Relaxed structures from a DFT study of the aqueous cleavage of the Si-O bond of Si(CH=CH2)(CH3)2-OSiH3 (a cluster model of a silylated oxide or low-k film) by HF2⁻; 3 further explicit waters

They can include metastable forms and fragments. Learned potentials proposed many of the starting structures.

The reactants' complex (4 C, 2 F, 19 H, 4 O and 2 Si atoms, charge -1, singlet), relaxed in B3LYP-D4 in a continuum of water:
31
pbc="F F F"
C 1.423 -2.486 0.082
C 1.878 -1.236 -0.099
Si 1.207 0.278 0.754
C 2.481 0.991 1.91
C 0.625 1.537 -0.482
O -0.12 -0.215 1.655
Si -0.43 -0.7 3.203
F -2.275 2.486 -2.873
F -3.208 1.835 -0.893
O -2.376 -0.552 -0.064
O -0.792 0.485 -3.992
O -0.967 -1.628 -2.154
H 0.584 -2.703 0.754
H 1.862 -3.35 -0.43
H 2.723 -1.094 -0.79
H 3.383 1.281 1.345
H 2.785 0.26 2.677
H 2.093 1.889 2.418
H -0.141 1.117 -1.151
H 1.473 1.873 -1.101
H 0.2 2.418 0.026
H 0.551 -1.728 3.629
H -0.35 0.458 4.127
H -1.797 -1.267 3.227
H -2.734 2.17 -1.896
H -1.644 -0.391 0.563
H -2.677 0.345 -0.348
H -1.32 1.205 -3.585
H -0.839 -0.255 -3.345
H -1.506 -1.253 -1.411
H -0.093 -1.772 -1.755

The products' complex (4 C, 2 F, 19 H, 4 O and 2 Si atoms, charge -1, singlet), relaxed in B3LYP-D4 in a continuum of water:
31
pbc="F F F"
C 0.29 -2.569 -0.52
C 1.221 -2.102 0.328
Si 0.894 -0.82 1.628
C -0.814 -0.11 1.532
C 1.357 -1.42 3.321
O -0.152 0.524 -2.206
Si 1.356 0.192 -2.768
F 1.94 0.429 1.307
F -0.794 2.734 -1.236
O -3.165 2.002 -0.457
O 1.11 3.093 0.536
O -2.755 -0.429 -1.863
H -0.739 -2.193 -0.515
H 0.513 -3.348 -1.259
H 2.233 -2.526 0.267
H -1.563 -0.884 1.767
H -0.929 0.709 2.26
H -1.028 0.281 0.528
H 2.395 -1.79 3.341
H 1.257 -0.615 4.066
H 0.693 -2.249 3.62
H 1.337 -1.185 -3.313
H 2.388 0.285 -1.704
H 1.739 1.136 -3.855
H -0.378 1.443 -1.828
H -2.255 2.323 -0.713
H -3.106 1.821 0.493
H 0.382 2.956 -0.125
H 1.4 2.197 0.775
H -1.81 -0.251 -2.059
H -3.017 0.366 -1.348

An intermediate (4 C, 2 F, 19 H, 4 O and 2 Si atoms, charge -1, singlet), relaxed in B3LYP-D4 in a continuum of water:
31
pbc="F F F"
C -1.243 -0.932 -1.292
C -0.01 -0.718 -0.811
Si 0.396 0.099 0.831
C -1.013 0.64 1.948
C 2.2 0.402 1.259
O 0.472 -1.596 1.706
Si -0.113 -3.068 1.276
F 1.161 -1.458 4.021
F 0.341 1.774 -0.075
O -1.992 2.656 -1.18
O 1.365 1.952 -2.527
O -1.108 1.724 -3.733
H -2.141 -0.629 -0.74
H -1.421 -1.423 -2.257
H 0.837 -1.055 -1.427
H -0.716 0.531 3.004
H -1.334 1.677 1.78
H -1.88 -0.023 1.793
H 2.825 -0.33 0.719
H 2.38 0.242 2.334
H 2.543 1.411 0.993
H 0.152 -3.995 2.41
H 0.56 -3.615 0.07
H -1.578 -3.058 1.03
H 0.875 -1.506 3.044
H -1.82 2.37 -2.103
H -1.192 2.346 -0.703
H 1.929 1.177 -2.668
H 1.049 1.869 -1.594
H -1.336 0.781 -3.736
H -0.187 1.755 -3.375
